With harmonic transition-state theory on optB88-vdW//rev-vdW-DF2, we obtain for the reaction H2* → 2 H* on Ir(211) precovered with 1.8 CH2CHCH2 per nm² (1.09 nm² cell) (remark: the same calculation in rev-vdW-DF2 missed its lab check on clean surfaces' barriers; the saddle is mainly another motion than the bond's breaking) a log₁₀(k_−1/s⁻¹), reverse step, per site with θ = 1 for each reacting adsorbate, T = 300 °C of 0.6 and a log10 γ (reaction probability per gas-phase collision with the surface, no blocking by the layer, 300 °C) of -2.2.

Calculations on the reaction Mo(CH2CHCH2)Cp(CO)2* + O* → Mo(CH2CHCH2)Cp(CO)* + CO2* on Mo(111) with harmonic transition-state theory on rev-vdW-DF2 (remark: this method missed its lab check on barriers; an adsorbate's ring lies on the surface, and has nearly left its metal; the barrier may be far too high, as the path may not begin at the reactant's lowest pose; only an estimate, as no saddle converged) yield a log₁₀(k_−1/s⁻¹), reverse step, per site with θ = 1 for each reacting adsorbate, T = 300 °C of -2.2.

Calculations on the reaction RhCp(CO)2* + O* → Rh(CO)2* + cyclo[CH(O)CHCHCHCH]* on Rh(211) with harmonic transition-state theory on optB88-vdW//rev-vdW-DF2 (remark: the same calculation in rev-vdW-DF2 missed its lab check on barriers; the barrier may be far too high, as the path may not begin at the reactant's lowest pose) yield a log₁₀(k_−1/s⁻¹), reverse step, per site with θ = 1 for each reacting adsorbate, T = 300 °C of 4.7.

With harmonic transition-state theory on RPBE//rev-vdW-DF2, we obtain for the reaction SiH2I2* → SiHI2* + H* on Si-terminated Mo3Si(110) precovered with 7.4 Br per nm² (1.35 nm² cell) (remark: the layer rearranges into a higher form than its reference, and a lower one may exist; an adsorbed state may be short-lived; only an estimate, as no saddle converged) a log₁₀(k_−1/s⁻¹), reverse step, per site with θ = 1 for each reacting adsorbate, T = 300 °C of 11.1.

With harmonic transition-state theory on optB88-vdW//rev-vdW-DF2, we obtain for the reaction CO* → C* + O* on Ni/Si-terminated NiSi(111) precovered with 8.6 CO per nm² (cell cross-section 1.16 nm^2) (remark: the same calculation in rev-vdW-DF2 missed its lab check on clean surfaces' barriers; the surface itself rearranges; the layer rearranges into a higher form than its reference, and a lower one may exist; the barrier may be far too high, as the path may not begin at the reactant's lowest pose) a log₁₀(k_−1/s⁻¹), reverse step, per site with θ = 1 for each reacting adsorbate, T = 300 °C of -9.5.

Calculations on the reaction C2H2* → 2 CH* on Al-terminated θ-CuAl2(001) precovered with 5.5 N per nm² (cell cross-section 1.46 nm^2) with harmonic transition-state theory on rev-vdW-DF2 (remark: this method missed its lab check on clean surfaces' barriers; the surface itself rearranges; the barrier may be too high, as the path starts above the reactants' lowest state; the layer rearranges into a higher form than its reference, and a lower one may exist) yield a log₁₀(k_−1/s⁻¹), reverse step, per site with θ = 1 for each reacting adsorbate, T = 300 °C of -6.6.